Computed values

molybdenum iridium silicide (MoIrSi) (Pnma, orthorhombic), constrained to the MoCoSi lattice by mBEEF -> near-Fermi-level density of states (DOS, window half-width ≈ 0.4 eV) 0.579 states/eV per atom
indium copper oxide (InCuO) (R-3m, rhombohedral) by DFT (PBEsol) (remark: doubtful: the average over energy may be far from the value at the Fermi level itself, and can even change the other way) -> near-Fermi-level density of states (DOS, window half-width ≈ 0.4 eV) 0.233 states/eV per atom
La-Cd-Sn compound La5Cd2Sn (I4/mcm, tetragonal), under biaxial strain of -1.2% in the (001) plane by HSE06 hybrid DFT -> near-Fermi-level density of states (DOS, window half-width ≈ 0.4 eV) 0.989 states/eV per atom, strain energy 1.904 meV atom⁻¹, direction-averaged in-plane stress σip (positive for tension) -0.730 GPa
scandium zirconium nitride (Sc8ZrN6) (R-3, rhombohedral), at a pressure of 1.5 GPa by r2SCAN+SOC -> near-Fermi-level density of states (DOS, window half-width ≈ 0.4 eV) 0.355 states/eV per atom
Pd4Mg3Al (Im-3m) by AM05 -> near-Fermi-level density of states (DOS, window half-width ≈ 0.4 eV) 0.366 states/eV per atom
yttrium ruthenium silicide (YRu4Si6) (I-42m, tetragonal), ε = -4.5% along [110], all other strain components zero by r2SCAN meta-GGA -> near-Fermi-level density of states (DOS, window half-width ≈ 0.4 eV) 0.319 states/eV per atom, strain energy 31.37 meV atom⁻¹, uniaxial stress (+ tensile, − compressive) -14.52 GPa
Sr-Ca-Pd-Sn compound SrCaPd8Sn4 (I422, tetragonal) by PBEsol+SOC -> near-Fermi-level density of states (DOS, window half-width ≈ 0.4 eV) 0.424 states/eV per atom
iron boride (Fe3B) (Pnma, orthorhombic), under biaxial strain of +2% in the (010) plane by TM -> near-Fermi-level density of states (DOS, window half-width ≈ 0.4 eV) 0.776 states/eV per atom, spin polarization around the Fermi energy -18.84 %, largest local spin magnetic moment μ_spin 2.322 Bohr magnetons
MnPd2Pt9 (P4/mmm), on the lattice of MnCo2Pt9 by HSE06 hybrid DFT -> near-Fermi-level density of states (DOS, window half-width ≈ 0.4 eV) 0.590 states/eV per atom, spin polarization around the Fermi energy -25.19 %, largest local spin magnetic moment μ_spin 4.319 Bohr magnetons
TiNbW2Ru4Co8 (I4mm) by DFT (PBEsol) -> near-Fermi-level density of states (DOS, window half-width ≈ 0.4 eV) 1.004 states/eV per atom
Sc-Nb-Co compound ScNb3Co8 (R3m, rhombohedral), constrained to the ScZr3Co8 lattice by DFT (PBEsol) -> near-Fermi-level density of states (DOS, window half-width ≈ 0.4 eV) 1.492 states/eV per atom, spin polarization around the Fermi energy -11.79 %, largest local spin magnetic moment μ_spin 0.523 Bohr magnetons
Ti3TaC3 (Cmcm), +1.6% biaxial strain in the (010) plane by mBEEF -> near-Fermi-level density of states (DOS, window half-width ≈ 0.4 eV) 0.366 states/eV per atom
silver indium gallium selenide (Ag3InGa2Se6) (C2/m, monoclinic), +3% strain applied along the [100] axis by DFT (PBEsol) -> near-Fermi-level density of states (DOS, window half-width ≈ 0.4 eV) 0.331 states/eV per atom, strain energy 3.345 meV atom⁻¹, uniaxial stress (+ tensile, − compressive) 1.741 GPa
Mg-Mn-Pt compound Mg5MnPt6 (Immm, orthorhombic) by DFT (PBEsol) (remark: not the ground state) -> near-Fermi-level density of states (DOS, window half-width ≈ 0.4 eV) 0.273 states/eV per atom, spin polarization around the Fermi energy -4.03 %, Voigt–Reuss–Hill shear modulus 67.99 GPa, VRH Young's modulus 176.4 GPa, largest local spin magnetic moment μ_spin 3.844 Bohr magnetons, νH 0.297
molybdenum nickel silicide (MoNi5Si6) (P4mm, tetragonal) by mBEEF -> near-Fermi-level density of states (DOS, window half-width ≈ 0.4 eV) 0.336 states/eV per atom
ScAuSn (Pnma) by OFR2 -> near-Fermi-level density of states (DOS, window half-width ≈ 0.4 eV) 0.587 states/eV per atom, structural energy difference relative to the P-62m form 18.40 meV atom⁻¹